Bi2O2Se (I4/mmm), As substituting for Bi, 1 in 18 by LDA -> calculated max. energy gap near EF 0.644 eV, calculated E_LUMO − E_HOMO 0.644 eV
NbNiTa (Fmmm) by r2SCAN -> cell volume per atom 15.5 Å^3/atom